With r²SCAN, we obtain for Ga2Al2B3Sb7 (I-4m2) a min. optical phonon freq. at Γ (imag. as negative) of 42.08 cm-1, a mean κ_lat (T = 300 K) of 28.20 W/m-K, a phonon thermal conductivity κph in the plane normal to c at 300 K of 33.86 W/m-K and an orientation-averaged phonon thermal conductivity at 300 K for isotopically pure material of 29.60 W/m-K.

With HSE, we obtain for Sc3S2 (R-3m) (+6.75% shear strain between [11-20] and [0001]) a min. optical phonon freq. at Γ (imag. as negative) of 117.1 cm-1.

Calculations on Mg2Zn3Se5 (R3m) (on the lattice of Mg2Zn3S5) with GGA-PBEsol yield a min. optical phonon freq. at Γ (imag. as negative) of -26.35 cm-1, an average high-frequency dielectric constant of 6.161, a n_avg (long-wavelength limit, mean over directions) of 2.482 and a birefringence (ne − no) of -0.037.

Calculations on AlBa2O6V (Fm-3m, cubic) with N12 yield a min. optical phonon freq. at Γ (imag. as negative) of 147.9 cm-1, an average high-frequency dielectric constant of 6.251, a n_avg (long-wavelength limit, mean over directions) of 2.500 and a birefringence (ne − no) of 0.000.

With GFN1-xTB (tight binding), we obtain for anatase (O2Ti) (+1.6% uniaxial strain along [001], other dimensions held) a min. optical phonon freq. at Γ (imag. as negative) of -93.94 cm-1.

With HSE, we obtain for half-Heusler CuMgSb (on the lattice of MgRhSb) a min. optical phonon freq. at Γ (imag. as negative) of 166.5 cm-1.

Calculations on MgTi5 (P-6m2, hexagonal) with HSE03 yield a min. optical phonon freq. at Γ (imag. as negative) of 54.17 cm-1.

Calculations on Ir5Pt3 (P4/mmm, tetragonal) (on the lattice of Ir5Rh3) with HSE yield a min. optical phonon freq. at Γ (imag. as negative) of 56.30 cm-1.